{"formula": "Ni₅PtPdCo₂", "sg": "P1̄", "case": "ordered, space group P1̄, 100% unlike pairs", "xc": "r²SCAN", "density of states within about 0.4 eV of the Fermi level [states/eV per atom]": 0.974, "spin polarisation near the Fermi level [%]": -72.69, "largest spin moment on one atom [μB]": 2.111, "energy relative to the Cm order [meV/atom]": 0.085}
{"formula": "In₃S₄", "sg": "Fd3̄m", "case": "biaxial ε∥ = +2%, (001) plane", "xc": "PBEsol", "density of states within about 0.4 eV of the Fermi level [states/eV per atom]": 0.329, "mean in-plane stress, positive in tension [GPa]": 0.797}
{"formula": "Ga₉Mn₃Y", "sg": "C2/m", "case": "+1.5% uniaxial strain parallel to [001]", "xc": "r²SCAN", "density of states within about 0.4 eV of the Fermi level [states/eV per atom]": 0.435, "spin polarisation near the Fermi level [%]": -27.33, "largest spin moment on one atom [μB]": 3.278}
{"formula": "Al₂Rh₃IrW₂", "sg": "Cmcm", "xc": "PBEsol", "density of states within about 0.4 eV of the Fermi level [states/eV per atom]": 0.351, "shear modulus (Hill average) [GPa]": 159.3, "Young's modulus (Hill average) [GPa]": 400.0, "highest zone-centre vibration of the computed cell [cm⁻¹]": 412.1, "energy relative to the I4mm order [meV/atom]": -0.757, "Poisson's ratio (Hill average)": 0.256}
{"formula": "Ba4NiBiO8", "sg": "Cmmm", "case": "+3% uniaxial strain along [001]", "xc": "AM05", "density of states within about 0.4 eV of the Fermi level [states/eV per atom]": 0.394}
{"formula": "Fe₄CrTa", "sg": "P3̄m1", "case": "with the lattice vectors of TaMoFe₄", "xc": "GAM", "density of states within about 0.4 eV of the Fermi level [states/eV per atom]": 1.049, "spin polarisation near the Fermi level [%]": 18.73, "largest spin moment on one atom [μB]": 2.617}
{"formula": "PbPu₃", "sg": "P4mm", "xc": "HSE12s", "density of states within about 0.4 eV of the Fermi level [states/eV per atom]": 0.666, "largest spin moment on one atom [μB]": 5.472}
{"formula": "Al₇Ni₂Nb₂Ta", "sg": "Cm", "case": "under 8 GPa pressure", "xc": "r²SCAN", "density of states within about 0.4 eV of the Fermi level [states/eV per atom]": 0.541}
{"formula": "Ti9O17", "sg": "P-1", "xc": "LDA", "density of states within about 0.4 eV of the Fermi level [states/eV per atom]": 0.512}
{"formula": "NiCu₃Ti₁₂", "sg": "I4/mmm", "case": "+2% uniaxial strain parallel to [110]", "xc": "AM05", "density of states within about 0.4 eV of the Fermi level [states/eV per atom]": 1.122}
{"formula": "Ta₂Zr₄SiC₄", "sg": "C2/m", "xc": "v2-sregTM", "density of states within about 0.4 eV of the Fermi level [states/eV per atom]": 0.329}
{"formula": "UB₁₂", "sg": "Fm3̄m", "xc": "HSE06", "density of states within about 0.4 eV of the Fermi level [states/eV per atom]": 0.185}
{"formula": "VSi₂C₃", "sg": "Cmc2₁", "case": "ordered, space group Cmc21, 33% unlike pairs", "xc": "r²SCAN", "density of states within about 0.4 eV of the Fermi level [states/eV per atom]": 0.288, "energy relative to the Cmc21 order with 44% unlike pairs [meV/atom]": -37.22}
{"formula": "NaCa3Ta2O9", "sg": "P-3m1", "xc": "PBEsol", "density of states within about 0.4 eV of the Fermi level [states/eV per atom]": 0.533}
{"formula": "triclinic WCuO₄", "case": "biaxial ε∥ = -1.2%, (001) plane", "xc": "PBEsol", "density of states within about 0.4 eV of the Fermi level [states/eV per atom]": 0.388, "energy relative to the unstrained cell [meV/atom]": 2.528, "mean in-plane stress, positive in tension [GPa]": -2.837}
{"formula": "V6MnCo", "sg": "Cmmm", "case": "+1.5% biaxial strain in the (010) plane, other dimensions held", "xc": "r²SCAN+rVV10", "density of states within about 0.4 eV of the Fermi level [states/eV per atom]": 0.889, "energy relative to the unstrained cell [meV/atom]": 8.960, "mean in-plane stress, positive in tension [GPa]": 7.574}
{"formula": "Cr₃W₃C₂N₄", "sg": "P3m1", "case": "with the lattice vectors of Nb₃Cr₃C₂N₄", "xc": "TPSS", "density of states within about 0.4 eV of the Fermi level [states/eV per atom]": 0.570, "spin polarisation near the Fermi level [%]": 30.48, "largest spin moment on one atom [μB]": 2.754}
{"formula": "GaAlCo₂Ta₈", "sg": "P422", "case": "biaxially strained by -3% in the (001) plane, cell otherwise fixed", "xc": "r²SCAN", "density of states within about 0.4 eV of the Fermi level [states/eV per atom]": 0.696, "energy relative to the unstrained cell [meV/atom]": 49.40, "mean in-plane stress, positive in tension [GPa]": -17.26}
{"formula": "Cr₃Fe₂O₈", "sg": "R3m", "xc": "optB88-vdW", "density of states within about 0.4 eV of the Fermi level [states/eV per atom]": 0.727, "spin polarisation near the Fermi level [%]": 20.90, "largest spin moment on one atom [μB]": 3.666}
{"formula": "Co₂Ni₅SiGe₃", "sg": "P3m1", "case": "[11̄00], [112̄0] shear strain component = +5.4%", "xc": "TM", "density of states within about 0.4 eV of the Fermi level [states/eV per atom]": 0.676}
{"formula": "Ru₄Zr₂HfGe₂Si₂", "sg": "Immm", "xc": "HSE06", "density of states within about 0.4 eV of the Fermi level [states/eV per atom]": 0.407}
{"formula": "AlCu₅Ni₆", "sg": "Immm", "case": "-2% uniaxial strain parallel to [010]", "xc": "EV93", "density of states within about 0.4 eV of the Fermi level [states/eV per atom]": 1.113}
{"formula": "Pt₂V₂Se₇Te", "sg": "P3m1", "case": "without spin polarization", "xc": "r²SCAN", "density of states within about 0.4 eV of the Fermi level [states/eV per atom]": 0.502}
{"formula": "Nb2W2S7Se", "sg": "P3m1", "case": "+1.8% shear strain between [1-100] and [0001]", "xc": "LDA", "density of states within about 0.4 eV of the Fermi level [states/eV per atom]": 0.379}
{"formula": "AlCo₈Nb₂Ta", "sg": "R3m", "case": "-0.5% uniaxial strain parallel to [0001]", "xc": "PBEsol", "density of states within about 0.4 eV of the Fermi level [states/eV per atom]": 1.328, "largest spin moment on one atom [μB]": 0.001, "energy relative to the unstrained cell [meV/atom]": 0.330, "uniaxial stress, positive in tension [GPa]": -1.698}
{"formula": "BiCrSe₂", "sg": "R3̄m", "case": "with the lattice vectors of CrBiS₂", "xc": "r²SCAN", "density of states within about 0.4 eV of the Fermi level [states/eV per atom]": 0.175, "largest spin moment on one atom [μB]": 2.859}
{"formula": "Mo₂TaHfZr₄C₈", "sg": "C2/m", "case": "biaxial ε∥ = +2%, (001) plane", "xc": "BEEF-vdW", "density of states within about 0.4 eV of the Fermi level [states/eV per atom]": 0.367}
{"formula": "MoNbTe₄", "sg": "P3̄m1", "xc": "optB88-vdW", "density of states within about 0.4 eV of the Fermi level [states/eV per atom]": 0.473}
{"formula": "Ge₇Si₆C", "sg": "R3m", "case": "under 8 GPa pressure", "xc": "r²SCAN", "density of states within about 0.4 eV of the Fermi level [states/eV per atom]": 0.066}
{"formula": "Al₇Pd₂Y₃", "sg": "R3̄m", "xc": "LDA", "density of states within about 0.4 eV of the Fermi level [states/eV per atom]": 0.495}
{"formula": "nine-layer rhombohedral RuBaO₃", "case": "+1.5% [11̄00] uniaxial strain, lateral dimensions fixed", "xc": "LDA", "density of states within about 0.4 eV of the Fermi level [states/eV per atom]": 0.610}
{"formula": "La3Ni2O6", "sg": "I4/mmm", "case": "-2.4% biaxial strain in the (001) plane", "xc": "r²SCAN", "density of states within about 0.4 eV of the Fermi level [states/eV per atom]": 0.170, "energy relative to the unstrained cell [meV/atom]": 18.96, "mean in-plane stress, positive in tension [GPa]": -9.276}